{"compound": "Pd2SeTe3", "space_group": "P21", "system": "neutral Te_i defect, 24-atom cell, from the pure elements", "method": "rVV10", "remark": "doubtful", "E_form [eV]": 2.27}
{"compound": "BaHO2V", "space_group": "P4/mmm", "system": "neutral Vac_Ba defect, 30-atom cell, from the pure elements", "method": "rMS-RPBEl", "remark": "doubtful: it includes the strain energy of another functional's geometry", "E_form [eV]": 3.86}
{"compound": "Ag14PdPt", "space_group": "Amm2", "system": "neutral Pt_Ag defect (site 5 of 7), 32-atom cell, from the pure elements", "method": "r2SCAN meta-GGA", "E_form [eV]": -0.02}
{"compound": "AuKS3", "space_group": "C2/c", "system": "neutral V_S defect (4-fold site), 30-atom cell, from the pure elements", "method": "PET-OMAD-S (machine-learned potential)", "E_form [eV]": 0.43}
{"compound": "Cs2Ni3S4", "space_group": "Fmmm", "system": "neutral S_i defect, 36-atom cell, from the pure elements", "method": "SevenNet-l3i5 (machine-learned potential)", "E_form [eV]": 0.71}
{"compound": "AlCMoTi", "space_group": "P63mc", "system": "neutral C_Al defect, 32-atom cell, from the pure elements", "method": "PET-OMAD-S (machine-learned potential)", "E_form [eV]": 4.12}
{"compound": "AuCo2Sc5", "space_group": "Fmmm", "system": "neutral Co_Au defect, 32-atom cell, from the pure elements", "method": "GAM", "remark": "doubtful: it includes the strain energy of another functional's geometry", "E_form [eV]": 1.04}
{"compound": "MoNiP2Sr", "space_group": "I-4m2", "system": "neutral V_P defect, 25-atom cell, from the pure elements", "method": "HSE06 hybrid DFT", "remark": "doubtful: it includes the strain energy of another functional's geometry", "E_form [eV]": 4.18}